- V3Te4Se2 (Cm): r2SCAN+D3(BJ) formation energy per atom -0.50 eV per atom